Q: What does rVV10 give for C8H10ClN3O in P-1, triclinic?
A: The computed direct gap Eg,dir is 2.714 eV.

Q: What does r²SCAN give for Cs2CaMn2Te4 in C2/m, monoclinic ((010) plane strained biaxially by +2.4%, remaining dimensions unchanged)?
A: The net spin moment is 0.00 μ_B/atom.

Task: estimate the r²SCAN result for MnIr3Ga4 in Im-3m, cubic (remark: not the ground state).
Answer: E_f -0.33 eV per atom

Task: estimate the PBEsol result for Rh2Ni7 in Fmmm, orthorhombic.
Answer: V/N 11.2 A^3/atom